Calculated properties

compound, symmetry, case, theory, workfunction [eV]
La₃RuIn(101̄0), P6₃/mmc, t_film = 6.5 Å, r2SCAN+rVV10, 3.1
HfTaCN(112̄0), P3m1, t_film = 9.3 Å, HSE06, 3.9
GaBiTe₂(101̄0), R3̄m, t_film = 6.3 Å, PBEsol, 4.3
SrRh₂As₂(100), P2₁/c, t_film = 8.4 Å, PBEsol, 4.1
Ge₉C(100), Imm2, t_film = 5.8 Å, HSE06, 4.8
Ti₄Ir₃, -, "thin film exposing the (101̄0) face, t ≈ 13 Å, outermost Ti atoms replaced with Hf", PBEsol, 3.6
PtAu3, Pmmm, "(110) surface, 9.3 Å film", r²SCAN, 5.4
Rh4Pd, Immm, "(001) surface, 6.7 Å film", PBEsol, 4.8